Simulation summary

Compound	Case	Theory	Remark	Result
anatase phase of TiO₂	film orientation: (101), biaxial strain: +3%, SG: C2/m, axes: ideal anatase cell, T: 0 K, single domain, constant strain	r2SCAN+rVV10 with PBEsol's Born charges and ε∞	this method missed its lab check	mean static relative permittivity 70.8; through-thickness static relative permittivity 44.2; static κ along the a axis 48.9; εb(0) 135; static dielectric constant along c 28.3
the reaction SiH3N(C(CH3)(NCH3))(CH3)* → SiH2N(C(CH3)(NCH3))(CH3)* + H* on Si-terminated CoSi2(111)	-	RPBE//rev-vdW-DF2	the saddle is mainly another motion than the bond's breaking; the reactant is unbound in this method, so this means little	activation barrier relative to the adsorbed reactant 0.52 eV
vacant O site in amorphous In–Ga–Zn oxide (In:Ga:Zn = 1:2:1)	model 5 (171 atoms/cell), Fermi level at EC, reservoir ½O₂	HSE06	a learned potential made the glass; not checked against measurements; corrected for the glass's own relaxation	formation energy of the energetically most favourable site, charge +2 2.87 eV; formation energy of the energetically most favourable site, charge 0 2.30 eV
elementary step NiO(CH₂CHCH₂)* + * → Ni(CH₂CHCH₂)* + O* on Ni(111)	-	optB88-vdW//rev-vdW-DF2	the same calculation in rev-vdW-DF2 missed its lab check; the saddle has no imaginary mode on a rigid slab	activation barrier relative to the adsorbed reactant 0.38 eV